With LDA, we obtain for Au6InSn in #69 a density of states within about 0.4 eV of the Fermi level of 0.328 states/eV per atom.
Calculations on TaMo3Ru10Co2 in #139 (external pressure of 2.5 GPa) with r2SCAN yield a density of states within about 0.4 eV of the Fermi level of 0.947 states/eV per atom.
With r2SCAN, we obtain for La4BiS7 in P-4m2 (at 3 GPa) a density of states within about 0.4 eV of the Fermi level of 0.201 states/eV per atom.
Calculations on HfTi2Te6 in #163 with r2SCAN yield a density of states within about 0.4 eV of the Fermi level of 0.427 states/eV per atom.
Calculations on Ag8In3Bi in #160 with HSE06 (remark: doubtful: the k-mesh, or the interpolation on it, may be too coarse) yield a density of states within about 0.4 eV of the Fermi level of 0.254 states/eV per atom.
With HLE17, we obtain for Ta2TiSi3C6 in #156 ((11-20) in-plane biaxial strain of +3%) (remark: doubtful: the average over energy may be far from the value at the Fermi level itself, and can even change the other way) a density of states within about 0.4 eV of the Fermi level of 0.339 states/eV per atom.
With r2SCAN+D3(BJ), we obtain for Sn4Ta4TeSe3 in #107 (under biaxial strain of +2% in the (001) plane, other dimensions fixed) a density of states within about 0.4 eV of the Fermi level of 0.381 states/eV per atom and a mean in-plane stress, positive in tension of 3.408 GPa.
Calculations on HfZr3STe7 in #156 ((0001) in-plane biaxial strain of +0.8%) with rev-vdW-DF2 yield a density of states within about 0.4 eV of the Fermi level of 0.341 states/eV per atom, an energy relative to the unstrained cell of 0.806 meV/atom and a mean in-plane stress, positive in tension of 0.629 GPa.